We ran r2SCAN+rVV10 on VTe2 (space group Pa-3) and found that its heat of formation is -0.55 eV atom⁻¹.

When Ru2Ba3O7 (space group I4/mmm) is calculated with r2SCAN, the mass density is 6.99 g/cm^3, the energy relative to the most stable decomposition products is 10 meV/atom, the atomization energy per atom is 5.41 eV atom⁻¹ and the N(E_F) is 0.17 per eV per atom.